Calculated properties

Compound  System  Theory  Remark  Result
SiMe4 adsorbed on bare bixbyite In2O3(111)  coverage 0.56 per nm², reacted: split into SiC3H9 (on O) and CH3 (on O), 1 Si-C bond opened  rev-vdW-DF2//r²SCAN+rVV10  not checked against measurements; electrons probably enter the slab's conduction band, so it's sensitive to the cell and method; other products may be lower  reactive adsorption energy from the gas (negative if exothermic) -0.90 eV
AB-type thermal ALD process for Ir on Ir(111) (A = Ir(C2H4)2Cp, B = (CH3)2NNH2)  doses: 10 Pa for 2 s then 100 Pa for 10 s, with 5 s purges  a mean-field microkinetic model on r²SCAN+rVV10//rev-vdW-DF2 (worse than guessing on published processes)  this model missed its lab check; the model has no sink for the precursor's carbon, so any that stays limits growth; no growth of Ir, with solid C favoured; that may be false, as this functional puts deposition too far uphill; not yet steady  net Ir growth per cycle (200 °C) 0.0080 atoms/nm²
Cu growth on Cu(111) by thermal ALD from Cu(P(CH3)3)(acetylacetonate) and then H2O  doses: 10 Pa for 2 s then 100 Pa for 10 s, with 5 s purges, acac: acetylacetonate  a mean-field microkinetic model on r²SCAN+rVV10//rev-vdW-DF2 (worse than guessing on published processes)  this model missed its lab check; the model has no sink for the precursor's carbon, so any that stays limits growth; saturation is unsure, as dense layers rebuild the surface; no growth of Cu, with solid C favoured; that may be false, as this functional puts deposition too far uphill; not yet steady; a gap in growth may be false, as a full layer can jam in the model  net Cu growth per cycle (200 °C) 0.00 atoms/nm²
amorphous InGaZnO4 with 6.9 OH per nm²  band of the symmetric N-C stretch of CH3 bonded to N (one mode per cell) at the reacting site before the step O-H* + O-SiMe2(NMe2)* → (O)2SiMe2* + HNMe2 (earlier: SiMe2(NMe2)2 binds at O-H and loses NMe2 as HNMe2), 1.2 nm² cell  DFT (PBEsol)  such values missed their lab check in r2SCAN+rVV10; one small patch, and a learned potential made the glass  harmonic wavenumber 932 cm-1
otherwise uncovered germanium (001) surface with 2×1 periodicity  reaction AsH* → As* + H* (decomposition of an adsorbed fragment; the group's H moves to a surface Ge atom that is two bonds from its site) bridging the two atoms of one dimer (Ge and Ge), surface supercell of 2.56 nm²  transition-state theory on rev-vdW-DF2//r²SCAN+rVV10  r2SCAN+rVV10 missed its lab check on barriers  log10 of the rate constant of crossing the barrier in s⁻¹ (300 °C) 4.3; log10 of the rate constant of crossing the barrier in s⁻¹ (400 °C) 5.5; log10 of the rate constant of crossing the barrier in s⁻¹ (500 °C) 6.5
monoclinic hafnium dioxide  (Sr_{Hf}–Ti_{Hf}) defect complex, charge -1, spin 1/2, about C1 symmetry, nucleus: Sr with 7 O at 2.27 to 2.55 Å, part of the defect, 4.45 Å from the atom with the most spin  DD-PBE0 on HSE06 geometries  this charge is never the stable one; the sign means little, as η is near 1  quadrupole coupling eQVzz/h of ⁸⁷Sr 85.8 MHz
aqueous cleavage of the Ti-N bond of Ti(OH)3-NHTi(OH)3 (a cluster model of the oxidised surface of a nitride of Ti) by water (helped by NH3)  reactants plus 3 explicit H2O, etchant conc. 1 M, hydrolysis route  PBE0-D3(BJ)/SMD//B3LYP-D4  this method missed its lab check; the metal has fewer neighbors than in many solids, so may react far more easily than its film; the metal may hold too few waters; ωB97M-V's barriers on metals are below measured ones; forms with a further bridge, which can be much lower, were left out  Gibbs energy barrier at 25 °C (largest rise from the reactants or any minimum reached first) 21.7 kJ/mol; log10 of the Eyring rate per bond in s⁻¹ (25 °C, 1 mol/L of etchant) 9.0
(101)-oriented alpha-cristobalite SiO2 with 4.9 Q3 Si-OH surface sites per nm²  band of the bend of CH bonded to two C and Ru (the 5th highest in wavenumber of 6 such; 2 modes per cell) at the reacting site after the step O-H* + RuCpEt(CO)2 → O-Ru(C5H5)(CO)2* + C2H6, simulation cell of 1.6 nm²  r²SCAN+rVV10  not checked against measurements; the product may have lower forms  infrared intensity (per cell, field normal to the surface) 4.4 km/mol
amorphous In-Ga oxide (In:Ga = 3:1)  O atom (bonded to 2 In and 2 Ga; 3.32 Å from the defect) at interstitial H (charge -1; as H on metal; nearest metals In at 1.9 Å, In at 1.9 Å, In at 2.4 Å, In at 3.1 Å and In at 3.2 Å)  r2SCAN meta-GGA  such values missed their lab check; a learned potential made the glass; usually not the lowest form at this charge  quadrupole coupling C_Q of ¹⁷O -3.33 MHz; field-gradient asymmetry η 0.54
glassy La2Si2O7  reaction Si-O + NH3 → Si-NH2 + H-O of one molecule with one Si-O bond, one site chosen for a low-lying TS, bond length 1.63 Å, attacked Si neighbors: 4 O, leaving O neighbors: 1 Si + 2 La, angles to the bond: 100°, 130°  transition-state theory on r²SCAN+rVV10  not checked against measurements; a learned potential made the glass; other bonds change too; may be several orders of magnitude too high; the search is unsure in glasses with a metal; the highest of 3 saddles; rough, as the saddle's unstable mode wasn't resolved; includes a lasting rearrangement of the glass; no tunnelling or back reaction  log10 of the rate per bond in s⁻¹ (in equilibrium with the gas at 1 bar, 25 °C) -2.7
near-interface Si-O bond (regular, non-defective) in the SiO2/Si0.5Ge0.5(001) stack, Si0.5Ge0.5 strained to Si  0.6 Å into the Si0.5Ge0.5 from interface 1, total charge 0, reaction: Si-O + NH3 → Si-NH2 + H-O  r2SCAN meta-GGA  one path at one site in one model; the bonds that change differ from those named; not checked against measurements  reaction energy (final less initial state) 1.52 eV
CCHCHCHCHC on the Si/Ti-terminated C54 TiSi2(131) surface (a < b < c setting)  -  rev-vdW-DF2  -  shortest bond from adsorbate C to surface Si 1.81 Å; shortest bond from adsorbate C to surface Ti 2.04 Å; longest C-C bond length within the adsorbate 1.44 Å
an O dangling bond (backed by one Si) with added OH near the interface of SiO2 on the polar faces of 4H-SiC  3.3 Å into the amorphous SiO2 from interface 1, the Si face, (0001), of 4H-SiC against SiO2  HSE06 hybrid DFT  one site in one model; shallow levels aren't counted; a lower structure may be missing  stable charge across the gap of 4H-SiC 0.00 e
amorphous In-Ga-Zn-O (In:Ga:Zn = 2:3:1)  Ga atom (bonded to 5 O; 2.61 Å from the defect) at an O vacancy (charge +2; the missing O was bonded to 1 In, 1 Ga and 1 Zn; nearest metals Zn at 2.3 Å, In at 2.4 Å, Ga at 2.6 Å, In at 3.0 Å and In at 3.2 Å)  r2SCAN meta-GGA  not checked against measurements; a learned potential made the glass; includes a lasting rearrangement of the glass; without the cell's charged background, about 0.2 eV higher per unit of positive charge; with the core hole its sign may differ  initial-state Ga 1s binding-energy shift (relative to its element's mean in the defect-free film) 0.41 eV; initial-state Ga 1s binding-energy shift (relative to the same atom without the defect) 0.06 eV
a regular Si-Si bond near the interface of SiO2 on Si(001) (model 3)  1.6 Å into the Si from interface 1, total charge 0, reaction: Si-Si + NH3 → Si-NH2 + H-Si  r2SCAN meta-GGA  one path at one site in one model; more than one step, with one saddle converged; not checked against measurements  forward barrier 2.77 eV; reverse barrier 1.69 eV
(110) surface of aluminum, initially bare, with 4.4 bromine atoms added per square nanometer  recoil ejection of AlBr from the surface, kick along the outward normal to the group AlBr as a whole with ligands that it shared with its neighbours, which has 7 Al-Al and 1 Br-Al bonds to the surface and whose Al lies 2.40 Å below the highest atom, 0.90 nm² cell at 0 K  r²SCAN+rVV10 on r²SCAN geometries  the same calculation in r2SCAN missed its lab check on differences between elements' cohesive energies  frozen-atom removal energy (to take neutral AlBr far away with every atom frozen) 2.96 eV